Computed values

| formula | system | theory | density of states within about 0.2 eV of the Fermi energy [states/eV per atom] | average Fermi velocity [10⁵ m/s] | energy difference ΔE with respect to the unstrained lattice [meV per atom] | σ_uniaxial (tensile > 0) [GPa] |
|---|---|---|---|---|---|---|
| rock salt InTe | +2.4% [111] uniaxial strain | r2SCAN-L | 0.528 | 8.494 | 1.761 | 1.040 |